| crystal | system | method | remark | H dissociation energy to interstitial H 5.3 Å into a-In$_3$GaZn$_2$O$_8$, E$_F$ at mid-gap of a-In$_3$GaZn$_2$O$_8$ [eV] |
|---|---|---|---|---|
| N_O + H near the interface of amorphous Al$_2$O$_3$ on amorphous In$_3$GaZn$_2$O$_8$ | 0.1 Å into the amorphous In3GaZn2O8 from interface 1 | HSE06 | one site in one model; includes a wider rearrangement of the stack; its depth differs with its charge; the passivant doesn't stay bonded at the defect; not checked against measurements | -1.05 |